- monoclinic SrAg₉Zn₃ [C2/m]: r²SCAN width of the energy range where the principal components of Re ε differ in sign 0.00 eV, average imaginary part of the interband relative permittivity (800–2500 nm) 41
- tetragonal NiPd₆Pt [P4/mmm]: r²SCAN width of the energy range where the principal components of Re ε differ in sign 0.00 eV, average imaginary part of the interband relative permittivity (800–2500 nm) 52
- tetragonal RuRh₅Pd₂ [I4/mmm]: r²SCAN width of the energy range where the principal components of Re ε differ in sign 0.00 eV, average imaginary part of the interband relative permittivity (800–2500 nm) 111
- tetragonal NdGa₂Al₂ [I4/mmm]: r²SCAN width of the energy range where the principal components of Re ε differ in sign 0.00 eV, average imaginary part of the interband relative permittivity (800–2500 nm) 35
- orthorhombic LaNiZn₂Ga [Imm2]: r²SCAN width of the energy range where the principal components of Re ε differ in sign 0.00 eV, average imaginary part of the interband relative permittivity (800–2500 nm) 44
- tetragonal BaMg₆Ga₂ [P4/mmm]: r²SCAN width of the energy range where the principal components of Re ε differ in sign 0.00 eV, average imaginary part of the interband relative permittivity (800–2500 nm) 40
- tetragonal AcCuGa₆ [P4/mmm]: r²SCAN width of the energy range where the principal components of Re ε differ in sign 0.00 eV, average imaginary part of the interband relative permittivity (800–2500 nm) 49
- orthorhombic Zr₂RhZn [Amm2]: r²SCAN width of the energy range where the principal components of Re ε differ in sign 0.00 eV, average imaginary part of the interband relative permittivity (800–2500 nm) 52
- monoclinic Ca₂Ag₂Au [C2/m]: r²SCAN width of the energy range where the principal components of Re ε differ in sign 0.00 eV, average imaginary part of the interband relative permittivity (800–2500 nm) 33
- tetragonal Rh₂NbIn [P4/mmm]: r²SCAN width of the energy range where the principal components of Re ε differ in sign 0.00 eV, average imaginary part of the interband relative permittivity (800–2500 nm) 31
- rhombohedral BaNi₂Ir [R3̄m]: r²SCAN width of the energy range where the principal components of Re ε differ in sign 0.00 eV, average imaginary part of the interband relative permittivity (800–2500 nm) 29
- orthorhombic Sr₃Ag₁₁ [Immm]: r²SCAN width of the energy range where the principal components of Re ε differ in sign 0.00 eV, average imaginary part of the interband relative permittivity (800–2500 nm) 37